Simulation summary

## pristine β-Si3N4(10-10), N atom (in C6H6N; bonded to H and C, and to Si of the surface) of reacted aniline (split into C6H6N (on Si) and H (on N)), surface coverage 0.76 nm⁻²
PBEsol ΔSCF on r2SCAN+rVV10 geometries results
remark: its lab check passed, but had no case like this; other products may be lower
N 1s core ionization energy (relative to the vacuum level of the surface with no adsorbate, calibrated using one experimental peak): 405.08 eV
binding energy offset of the nitrogen 1s photoemission peak from the substrate's own peak: 1.42 eV

## HfO2 (amorphous, 6.7 surface OH per nm²), N atom (bonded to 2 C and Al, and to Hf of the surface) of intact adsorbed Al(NMe2)3, surface coverage 0.84 nm⁻²
PBEsol ΔSCF on r2SCAN+rVV10 geometries results
remark: its lab check passed, but had no case like this; one small patch, and a learned potential made the glass; at best metastable, as a reacted form is lower
N 1s core ionization energy (relative to the vacuum level of the surface with no adsorbate, calibrated using one experimental peak): 402.96 eV